Simulation summary

With LDA, we obtain for the (0001) surface of WAlSi [P3212] a surface energy γ of 2.49 J m⁻².
Calculations on the (311) face of Sc6Ga2N [#225] with r2SCAN yield a surface energy γ of 1.45 J m⁻².
With r2SCAN, we obtain for the (100) face of Mg7Ta16VO48 [#69] a surface energy γ of 1.26 J m⁻².
Calculations on the (114) face of AgCuHgSnTe4 [#82] with r2SCAN yield a surface energy γ of 0.34 J m⁻².
Calculations on the (031) surface of MgPa2O6 [Immm] with r2SCAN yield a surface energy γ of 0.94 J m⁻².
Calculations on the (321) face of Ta3Pd [#223] with r2SCAN yield a surface energy γ of 2.76 J m⁻².
With r2SCAN, we obtain for the (023) face of Nb4GaC2 [#63] a surface energy γ of 2.40 J m⁻².
With r²SCAN+D4, we obtain for the (10-2) face of TaMoS4 [#6] a surface energy γ of 0.77 J m⁻².
With r2SCAN, we obtain for the (001) surface of Cs2HgIBr3 [P21/m] a surface energy γ of 0.10 J m⁻².
Calculations on the (111) surface of Bi2NiMnO6 [C2/c] with r²SCAN+U yield a surface energy γ of 0.85 J m⁻².
Calculations on the (100) face of BaSeO3 [#11] with r2SCAN yield a surface energy γ of 0.38 J m⁻².
Calculations on the (105) surface of Cs4K2Au [I4/mmm] with r2SCAN yield a surface energy γ of 0.09 J m⁻².
Calculations on the (112) face of chalcopyrite BeSnAs2 with r2SCAN (remark: may be polar) yield a surface energy γ of 0.88 J m⁻².
With r2SCAN, we obtain for the (101) face of BaCu2In5 [#71] a surface energy γ of 0.66 J m⁻².
Calculations on the (31-1) face of Bi10Mo3O24 [#5] with r2SCAN yield a surface energy γ of 0.45 J m⁻².
Calculations on the (11-1) surface of InGa2P3 [Cc] with r2SCAN (remark: may be polar) yield a surface energy γ of 1.01 J m⁻².